DFT results

## sodium tetrathiotantalate (Na3TaS4) (No. 43)
r2SCAN meta-GGA results
electrons per atom (filled shells, Ta 5d): 3.6
electrons per atom (filled shells, S 3p): 4.9
band centre from the valence band top (filled shells, S 3p): -1.50 eV

## Ru2Hg2O7 (No. 227)
r2SCAN meta-GGA results
electrons per atom (filled shells, Hg 5d): 9.8
band centre from the valence band top (filled shells, Hg 5d): -5.51 eV
electrons per atom (filled shells, Ru 4d): 5.6
band centre from the valence band top (filled shells, Ru 4d): -4.38 eV
electrons per atom (filled shells, O 2p): 4.9
band centre from the valence band top (filled shells, O 2p): -3.69 eV

## VGaZnO4 (No. 12)
r2SCAN+U results
electrons per atom (filled shells, Zn 3d): 9.9
band centre from the valence band top (filled shells, Zn 3d): -5.73 eV
electrons per atom (filled shells, Ga 4s): 0.5
band centre from the valence band top (filled shells, Ga 4s): -7.12 eV
electrons per atom (filled shells, Ga 4p): 0.7
band centre from the valence band top (filled shells, Ga 4p): -5.38 eV

## Al3MoZr2 (No. 166)
r2SCAN meta-GGA results
electrons per atom (filled shells, Zr 4d): 3.0
band centre from the Fermi level (filled shells, Zr 4d): -1.69 eV
electrons per atom (filled shells, Mo 4d): 5.5
band centre from the Fermi level (filled shells, Mo 4d): -1.91 eV
electrons per atom (filled shells, Al 3p): 2.3
band centre from the Fermi level (filled shells, Al 3p): -3.14 eV